Si–Sb bond cleavage in SiF3–SbH2 (cluster model of Sb-doped Si) by aqueous HF2⁻, 3 further explicit waters, etchant at 1 mol/L, associative path by r2SCAN-D4/SMD//B3LYP-D4 (remark: this method missed its lab check; the vibrations don't confirm a saddle) => relative Gibbs energy of TS3 (Si-Sb scission, 25 °C, separated reactants = 0) -1.7 kJ mol⁻¹
the aqueous cleavage of the Ga-P bond of Ga(OH)2(H2O)-PH2 (a cluster model of GaP) by H3PO4, 1 further explicit water, etchant at 1 mol/L, a path on which the metal first binds the new group by PBE0-D3(BJ)/SMD//B3LYP-D4 (remark: this method missed its lab check; in ωB97M-V/SMD it lies below a neighboring minimum, so is no barrier from that side; includes the metal's uptake of water; the metal may hold too few waters) => relative Gibbs energy of TS3 (Ga-P scission, 25 °C, separated reactants = 0) -26.8 kJ mol⁻¹
the aqueous cleavage of the Si-O bond of SiF3-OSiH3 (a cluster model of SiO2) by acid hydrolysis with H3O⁺, 2 further explicit waters, etchant at 1 mol/L, associative path by r2SCAN-D4/SMD//B3LYP-D4 (remark: this method missed its lab check; in ωB97M-V/SMD it lies below a neighboring minimum, so is no barrier from that side; probably too high, as the hydronium must stay beside the bond) => relative Gibbs energy of TS3 (Si-O scission, 25 °C, separated reactants = 0) 62.1 kJ mol⁻¹
hydrolytic cleavage of the silicon–germanium bond of the SiGe model compound Si(GeH3)(OH)2-GeH3 by H2O in an aqueous medium, 4 further explicit waters, in pure water, associative path by r2SCAN-D4/SMD//B3LYP-D4 (remark: this method missed its lab check; in ωB97M-V/SMD it lies below a neighboring minimum, so is no barrier from that side) => Gibbs free energy of TS3 (H transfer) relative to the separated reactants at 25 °C 27.7 kJ mol⁻¹
the aqueous cleavage of the B-O bond of BF2-OSi(OH)3 (a cluster model of borosilicate glass) by two HF, 3 further explicit waters, etchant at 1 mol/L, its parts already together, associative path by ωB97M-V/C-PCM//B3LYP-D4 (remark: this method missed its lab check; no saddle was found, so a constrained structure stands in for it) => relative Gibbs energy of TS3 (B-O scission, 25 °C, separated reactants = 0) 53.1 kJ mol⁻¹
the aqueous cleavage of the B-O bond of B(OH)F-OSi(OH)3 (a cluster model of borosilicate glass) by HF with HCl, 3 further explicit waters, etchant at 1 mol/L, its parts already together, associative path by LC-ωPBE-D3(BJ)/SMD//B3LYP-D4 (remark: this method missed its lab check; no saddle was found, so a constrained structure stands in for it) => ΔG(isolated reactants → TS3) at 25 °C with B-O bond breaking and H transfer in TS3 28.0 kJ mol⁻¹
aqueous oxidation of the Si-B bond of SiH2(OH)-BH3⁻ (a cluster model of boron-doped silicon) by H2SO5, 3 further explicit waters, etchant at 1 mol/L, its parts already together, multistep oxidation by LC-ωPBE-D3(BJ)/SMD//B3LYP-D4 (remark: this method missed its lab check; in ωB97M-V/SMD it lies below a neighboring minimum, so is no barrier from that side) => Gibbs free energy of TS3 (H transfer) relative to the separated reactants at 25 °C -3.8 kJ mol⁻¹
the aqueous cleavage of the Si-Si bond of Si(SiH3)(OH)2-SiH3 (a cluster model of silicon) by F⁻, 4 further explicit waters, etchant at 1 mol/L, associative path by PBE0-D3(BJ)/SMD//B3LYP-D4 (remark: this method missed its lab check; in ωB97M-V/SMD it lies below a neighboring minimum, so is no barrier from that side) => Gibbs free energy of TS3 (H transfer) relative to the separated reactants at 25 °C 18.6 kJ mol⁻¹
the aqueous cleavage of the Si-Si bond of SiH3-SiH3 (a cluster model of silicon) by F⁻, 1 further explicit water, etchant at 1 mol/L, associative path by ωB97M-V/C-PCM//B3LYP-D4 (remark: this method missed its lab check; no saddle was found, so a constrained structure stands in for it; with so few waters the separated reactants lie too high, so the etchant seems too reactive) => free-energy change at 25 °C on going from the isolated reactants to the third transition state (formation of the Si-O bond) 43.2 kJ mol⁻¹
reaction of OH⁻ with the SiGe oxide model cluster Ge(OH)2F-OSiH3 in water that breaks the Ge–O bond, 3 further explicit waters, etchant at 1 mol/L, associative path by r2SCAN-D4/SMD//B3LYP-D4 (remark: this method missed its lab check; in ωB97M-V/SMD it lies below a neighboring minimum, so is no barrier from that side) => TS3 Gibbs energy vs. free reactants (2 H transfers, 25 °C) -20.3 kJ mol⁻¹
aqueous-phase HCl attack that cleaves the Ti–O bond of the Ti-silicate model cluster Ti(OH)3-OSi(OH)3, 3 further explicit waters, etchant at 1 mol/L, its parts already together, a path on which the metal first binds the new group by PBE0-D3(BJ)/SMD//B3LYP-D4 (remark: this method missed its lab check; the vibrations don't confirm a saddle; includes the metal's uptake of water; the metal may hold too few waters; forms with a further bridge, which can be much lower, were left out) => relative Gibbs energy of TS3 (Ti-O scission, 25 °C, separated reactants = 0) 11.7 kJ mol⁻¹
the aqueous cleavage of the Si-Ge bond of SiH2F-GeH3 (a cluster model of SiGe) by F⁻, 3 further explicit waters, etchant at 1 mol/L, associative path by r2SCAN-D4/SMD//B3LYP-D4 (remark: this method missed its lab check; no saddle was found, so a constrained structure stands in for it) => free-energy change at 25 °C on going from the isolated reactants to the third transition state (formation of the Si-O bond) 32.9 kJ mol⁻¹